Simulation summary

When Cd2Tl3F7 (space group #139) is calculated with r²SCAN, the splitting of the top two valence bands is 0.02 eV.
We ran r²SCAN on BeBiKF6 (space group #11) and found that its splitting of the top two valence bands is 0.09 eV.
When AuK4RbP2 (space group #194) is calculated with r2SCAN+rVV10, the splitting of the top two valence bands is 0.00 eV.
When CsLi7P4O14 (space group #2) is calculated with r²SCAN, the splitting of the top two valence bands is 0.00 eV.
We ran r²SCAN on silver selenite (space group #14) and found that its splitting of the top two valence bands is 0.00 eV.
When Sn5O10P2 (space group #2) is calculated with r²SCAN, the splitting of the top two valence bands is 0.04 eV.
We ran r2SCAN+rVV10 on AlGaSeS (space group #156) and found that its splitting of the top two valence bands is 0.53 eV.
When In2Sr2BaO6 (space group #139) is calculated with r²SCAN, the splitting of the top two valence bands is 0.01 eV.
We ran r2SCAN+rVV10 on RhTlK2Br6 (space group #148) and found that its splitting of the top two valence bands is 0.11 eV.
When C24H24N2O2 (space group #2) is calculated with r2SCAN+rVV10, the splitting of the top two valence bands is 0.04 eV.
We ran r²SCAN on ZrRhSb (space group F-43m) and found that its splitting of the top two valence bands is 0.00 eV.
We ran r²SCAN on Cu2HgGeSeS3 (space group Cm) and found that its splitting of the top two valence bands is 0.00 eV.
We ran r2SCAN+rVV10 on Na3LuCl6 (space group R-3) and found that its splitting of the top two valence bands is 0.00 eV.
When C6H10O3 (space group P32) is calculated with r2SCAN+rVV10, the splitting of the top two valence bands is 0.03 eV.
We ran r²SCAN on Sc2Ra2O5 (space group #55) and found that its splitting of the top two valence bands is 0.00 eV.
We ran r2SCAN+rVV10 on AgBa2As (space group #166) and found that its splitting of the top two valence bands is 0.01 eV.
We ran r2SCAN+rVV10 on Tl2TeAt4 (space group #139) and found that its splitting of the top two valence bands is 0.58 eV.
When barium pyroborate (space group #2) is calculated with r²SCAN, the splitting of the top two valence bands is 0.01 eV.
We ran r²SCAN on sodium dihydrogen phosphide (space group #15) and found that its splitting of the top two valence bands is 1.18 eV.
We ran r²SCAN on scheelite-type W2ErNaO8 (space group #82) and found that its splitting of the top two valence bands is 0.00 eV.
When FrYS4 (space group P4/nbm) is calculated with r2SCAN+rVV10, the splitting of the top two valence bands is 0.76 eV.
When GaCa3Na3P4 (space group #186) is calculated with r²SCAN, the splitting of the top two valence bands is 0.22 eV.
We ran r²SCAN on Na2ZnB2O5 (space group C2/c) and found that its splitting of the top two valence bands is 0.00 eV.
When UPtRb2O6 (space group #225) is calculated with r²SCAN, the splitting of the top two valence bands is 0.00 eV.